Computed values

Formula & System & Functional & Remark & net Ru growth per cycle at 100 °C [atoms/nm²] \\
\hline
thermal ALD of Ru on Ru(0001) from Ru(Me-amd)2(CO)2, then SiH4 & doses: 10 Pa for 2 s then 100 Pa for 10 s, with 5 s purges, Me-amd: N,N'-dimethylacetamidinate & a mean-field microkinetic model on optB88-vdW//rev-vdW-DF2 (worse than guessing on published processes) & this model missed its lab check; the model has no sink for the precursor's carbon, so any that stays limits growth; no growth of Ru, with solid Si3N4 favoured; that may be false, as this functional puts deposition too far uphill & 0.00 \\